DFT results

| formula | symmetry | system | method | remark | result |
|---|---|---|---|---|---|
| indium zinc oxide (amorphous, 1 In per 5 Zn) | - | Zn atom (neighbours O at 1.91, 1.96 and 2.00 Å; H at 1.70 Å; nearest metal Zn at 2.84 Å; 1.7 Å from the defect) at an O vacancy holding two H (charge +2; as one H on metal and a hydroxyl; the missing O was bonded to 1 In and 3 Zn; nearest metals Zn at 1.9 Å, Zn at 2.2 Å, In at 2.3 Å, Zn at 2.8 Å and Zn at 3.1 Å) | LAK on r²SCAN geometries | such values missed their lab check; a learned potential made the glass; the sign means little, as η is near 1 | ⁶⁷Zn NQCC (C_Q) 12.2 MHz; EFG asymmetry parameter η 0.89 |
| epitaxial Au strained to the in-plane lattice of V(100) | - | 2-monolayer film | r²SCAN+rVV10 | the slab's magnetism may be an artefact | vacuum level relative to the Fermi level 5.01 eV; shortest distance between the first layer and substrate V atoms 2.72 angstrom; average Bader charge of the first-layer atoms -0.54 e; top-layer spin magnetic moment per atom (Hirshfeld, absolute value) 0.00 Bohr magnetons; top-layer ε_d relative to E_F -3.57 eV |
| In0.5Ga0.5P(001)-(2×2), H-covered | - | reaction AsH3(g) + H* → AsH2* + H2(g) (exchange with a surface group; the molecule's H atom bonds to the surface group's H atom, and the rest of the molecule stays on the surface) at a surface P atom, 1 H/dimer, cell area 1.28 nm² | ωB97M-V//r²SCAN+rVV10 | not checked against measurements; one random arrangement of the alloy | adsorption energy before reaction (negative if bound) -0.39 eV; overall reaction energy, from separated reactants to separated products 0.54 eV; reaction energy from separated reactants to adsorbed products, before desorption 0.49 eV; E_des (product) 0.05 eV |
| an isolated pair of neutral Ti and Zr atoms | - | lowest electronic state found, relative to the separate atoms | scalar-relativistic LDA | not checked against measurements | interatomic potential at 0.25 Å 9205.5 eV; interatomic potential at 0.3 Å 6091.0 eV; interatomic potential at 0.35 Å 4153.8 eV; interatomic potential at 0.4 Å 2857.7 eV; interatomic potential at 0.45 Å 2040.2 eV; interatomic potential at 0.5 Å 1500.5 eV |
| TiSi2 | Cmcm | interstitial F, most stable site, F taken from HF with release of H2 | RPBE on rescaled r²SCAN geometries | not checked against measurements | heat of solution without zero-point correction 3.44 eV; dissolution energy with r2SCAN zero-point correction 3.40 eV |
| SiOₓ (amorphous, x = 1.75, cell formula Si40O70) | - | reaction Si-O + HF → Si-F + H-O of one molecule with one Si-O bond, at one 1.65 Å bond picked for a low transition state, with the attacked Si bonded to 3 O and 1 Si, and the leaving O to 2 Si at an angle of 135° to the bond, in the product | r²SCAN+rVV10 | the glass is a bond-switching model | Si–O distance for the scissile bond (attacked to departing atom) 3.19 angstrom; interatomic distance from the attacked Si center to the F of the reacting molecule 1.62 angstrom; r(F_mol···H_transferred) 1.71 angstrom; distance d(O–H) between the leaving and transferred atoms 0.97 angstrom |
| one Ru atom on free-standing monolayer h-BN with a single N vacancy | - | - | HSE06+rVV10 on r²SCAN+rVV10 geometries | the same calculation in r2SCAN+rVV10 missed its lab check | E_bind at the most favourable binding site, free-atom reference, positive when bound 5.98 eV; energy at the top of the pass-through barrier, relative to the atom far from the sheet -1.92 eV; ΔE at the most stable site, relative to an adatom on the defect-free sheet -5.17 eV; energy change from an adatom on the pristine sheet to the transition state for crossing the sheet -1.12 eV |
| one N atom replacing one O atom in amorphous In-Ga-Zn oxide (In:Ga:Zn atomic ratio 5:1:3) | - | site: O, original coordination: 2 Zn (1.91, 1.99 Å) + 1 In (2.25 Å), Fermi level: CBM, reference states: ½N2 and ½O2 | HISS | a learned potential made the glass; not checked against measurements, and a related check on crystals missed; one site in one model | energy of formation for charge state +1 5.12 eV; energy of formation for charge state -1 3.89 eV |